Calculated properties

At the GGA-PBEsol level, neutral V<sub>Nb</sub> (site 1 of 3) in ordered Ta<sub>0.25</sub>Nb<sub>0.75</sub>P (space group P1) (24-atom cell, from the pure elements) shows a formation energy of 4.87 eV.
According to PBE+D3(BJ), neutral V<sub>Se</sub> (site 5 of 6) in ordered Hf<sub>0.75</sub>Zr<sub>0.25</sub>Se<sub>1.5</sub>Te<sub>0.5</sub> (space group Pm) (24-atom cell, from the pure elements) has a formation energy of 3.87 eV.
At the r²SCAN+D3(BJ) level, neutral V<sub>I</sub> in bismuth selenide iodide (space group Pnma) (24-atom cell, from the pure elements) shows a formation energy of 2.46 eV.
According to PBE+D3(BJ), neutral V<sub>Te</sub> in ordered W<sub>0.5</sub>Mo<sub>0.5</sub>STe (space group P-6m2) (24-atom cell, from the pure elements) has a formation energy of 2.01 eV.